DFT results

Calculations on LaRhPdGe2 (P4/nmm) with isotropic Eliashberg theory in r2SCAN yield a superconducting critical temperature Tc from the isotropic Eliashberg equations of 0.3 K. Calculations on Y2ZrN3 (C2/m, #12) (spin-orbit: if heavy) with isotropic Eliashberg theory in r2SCAN yield a superconducting critical temperature Tc from the isotropic Eliashberg equations of 0.5 K. Calculations on Sc2Zr3N4 (C2/m, #12) with isotropic Eliashberg theory in r2SCAN yield a superconducting critical temperature Tc from the isotropic Eliashberg equations of 2.5 K. Calculations on Sr10Sb4O3 (I4/mmm, #139) with isotropic Eliashberg theory in PBEsol yield a superconducting critical temperature Tc from the isotropic Eliashberg equations of 0.1 K. With isotropic Eliashberg theory in r2SCAN, we obtain for Cu2ZrIn (Fm-3m, #225) a superconducting critical temperature Tc from the isotropic Eliashberg equations of 0.0 K. Calculations on Nb4SiC2 (Cmcm, #63) with isotropic Eliashberg theory in PBEsol yield a superconducting critical temperature Tc from the isotropic Eliashberg equations of 0.4 K. With isotropic Eliashberg theory in r2SCAN, we obtain for Zr6ON5 (C2/m, #12) a superconducting critical temperature Tc from the isotropic Eliashberg equations of 19.2 K. Experimentally, CuS2 (Pa-3) has a superconducting temperature of 1.56 K. With isotropic Eliashberg theory in PBEsol, we obtain for pyrite copper disulfide a superconducting critical temperature Tc from the isotropic Eliashberg equations of 1.2 K. With isotropic Eliashberg theory in r2SCAN, we obtain for CaRuGe (P4/nmm, #129) a superconducting critical temperature Tc from the isotropic Eliashberg equations of 0.0 K. Calculations on Ti5O (C2/m, #12) (spin-orbit: if heavy) with isotropic Eliashberg theory in r2SCAN yield a superconducting critical temperature Tc from the isotropic Eliashberg equations of 0.5 K. With isotropic Eliashberg theory in r2SCAN, we obtain for AlTi3N2 MAX phase a superconducting critical temperature Tc from the isotropic Eliashberg equations of 3.4 K. Calculations on Nb2MoB2 (P4/mbm, #127) with isotropic Eliashberg theory in r2SCAN yield a superconducting critical temperature Tc from the isotropic Eliashberg equations of 0.0 K. Calculations on Y5AsS4 (I4/m) with isotropic Eliashberg theory in r2SCAN yield a superconducting critical temperature Tc from the isotropic Eliashberg equations of 1.5 K. Calculations on Y3NiAl3Ge2 (P-62m) with isotropic Eliashberg theory in r2SCAN yield a superconducting critical temperature Tc from the isotropic Eliashberg equations of 0.4 K. Calculations on Nb2SiC (P63/mmc, #194) with isotropic Eliashberg theory in r2SCAN yield a superconducting critical temperature Tc from the isotropic Eliashberg equations of 0.3 K. Calculations on Tm2Zn17 (R-3m, #166) with isotropic Eliashberg theory in r2SCAN yield a superconducting critical temperature Tc from the isotropic Eliashberg equations of 0.0 K. With isotropic Eliashberg theory in r2SCAN, we obtain for NiPdGe2 (P21/m, #11) a superconducting critical temperature Tc from the isotropic Eliashberg equations of 0.0 K. With isotropic Eliashberg theory in r2SCAN, we obtain for Ru4Rh5 (R-3m, #166) (spin-orbit: if heavy) a superconducting critical temperature Tc from the isotropic Eliashberg equations of 0.9 K. With isotropic Eliashberg theory in r2SCAN, we obtain for Ga3S4 (Fd-3m) a superconducting critical temperature Tc from the isotropic Eliashberg equations of 1.6 K. With isotropic Eliashberg theory in r2SCAN, we obtain for NdGaC (C2/m) a superconducting critical temperature Tc from the isotropic Eliashberg equations of 0.0 K. Calculations on Ru2GeP (P21/m, #11) (spin-orbit: if heavy) with isotropic Eliashberg theory in r2SCAN yield a superconducting critical temperature Tc from the isotropic Eliashberg equations of 0.0 K. Calculations on TiTa2Nb2 (R-3m) (spin-orbit: if heavy) with Eliashberg theory (on r2SCAN's linear response, with PBEsol's spin-orbit correction) yield a superconducting critical temperature Tc from the isotropic Eliashberg equations of 15.2 K, a Tc (anisotropic Eliashberg, r2SCAN, any SOC correction included) of 15.3 K, an electron-phonon mass enhancement parameter λ of 1.33, an ω_log (r2SCAN, with any SOC correction) of 13.9 meV, an electronic heat capacity coefficient calculated with r2SCAN, after any correction for spin-orbit interaction of 37.75 mJ/(mol K²) and a defect-free London length λL calculated with r2SCAN, including the spin-orbit correction if any of 57 nm. With isotropic Eliashberg theory in r2SCAN, we obtain for Y8P3S4 (C2/m, #12) a superconducting critical temperature Tc from the isotropic Eliashberg equations of 0.0 K. With isotropic Eliashberg theory in PBEsol, we obtain for La4P2Br3 (P-3m1) a superconducting critical temperature Tc from the isotropic Eliashberg equations of 0.3 K. Calculations on Y2Ir2Si (C2/m, #12) (spin-orbit: if heavy) with Eliashberg theory (on r2SCAN's linear response, with PBEsol's spin-orbit correction) yield a superconducting critical temperature Tc from the isotropic Eliashberg equations of 0.5 K, a Tc (anisotropic Eliashberg, r2SCAN, any SOC correction included) of 0.5 K, an electron-phonon mass enhancement parameter λ of 0.44, an ω_log (r2SCAN, with any SOC correction) of 13.0 meV, an electronic heat capacity coefficient calculated with r2SCAN, after any correction for spin-orbit interaction of 8.88 mJ/(mol K²) and a defect-free London length λL calculated with r2SCAN, including the spin-orbit correction if any of 93 nm. Calculations on Mg2ScO3 (Immm, #71) with isotropic Eliashberg theory in r2SCAN yield a superconducting critical temperature Tc from the isotropic Eliashberg equations of 0.5 K. With isotropic Eliashberg theory in r2SCAN, we obtain for Pr2Pt4Al3 (Cmce, #64) a superconducting critical temperature Tc from the isotropic Eliashberg equations of 1.4 K. Calculations on La4Ga2Sn5 (C2/m, #12) (spin-orbit: if heavy) with Eliashberg theory (on r2SCAN's linear response, with PBEsol's spin-orbit correction) yield a superconducting critical temperature Tc from the isotropic Eliashberg equations of 1.7 K, a Tc (anisotropic Eliashberg, r2SCAN, any SOC correction included) of 1.8 K, an electron-phonon mass enhancement parameter λ of 0.67, an ω_log (r2SCAN, with any SOC correction) of 7.3 meV, an electronic heat capacity coefficient calculated with r2SCAN, after any correction for spin-orbit interaction of 19.67 mJ/(mol K²) and a defect-free London length λL calculated with r2SCAN, including the spin-orbit correction if any of 94 nm. Calculations on Sc3Se2S2 (C2/m, #12) with isotropic Eliashberg theory in r2SCAN yield a superconducting critical temperature Tc from the isotropic Eliashberg equations of 0.0 K. With isotropic Eliashberg theory in r2SCAN, we obtain for YCoGa3Ge (Cmcm) a superconducting critical temperature Tc from the isotropic Eliashberg equations of 0.0 K. Calculations on Sc4Se3S (Cmmm, #65) with isotropic Eliashberg theory in r2SCAN yield a superconducting critical temperature Tc from the isotropic Eliashberg equations of 1.9 K. Calculations on Ti5Ge3 (P63/mcm) with isotropic Eliashberg theory in PBEsol yield a superconducting critical temperature Tc from the isotropic Eliashberg equations of 0.0 K.